Simulation summary

Compound	Symmetry	Case	Functional	Result
MnPd2PtO6	Cmmm	-	PBEsol	volume 11 Å³/atom
La₆InAgZn₄	No. 139	-1.2% uniaxial deformation along [001]	r²SCAN	lattice constant a 5.387 Å; lattice constant c 22.64 Å; density 6.659 g/cm³; mean distance to the nearest neighbour 3.266 Å; shortest distance from Ag to its first shell of neighbours 3.377 Å; longest distance from Ag to its first shell of neighbours 3.848 Å
Mg₂La₃Sn	No. 65	-	r²SCAN	volume 31 Å³/atom
Ga2AlAs3	I-4m2	-1% biaxial strain in the (001) plane	r²SCAN	energy relative to the unstrained cell 1.867 meV/atom; mean in-plane stress, positive in tension -1.278 GPa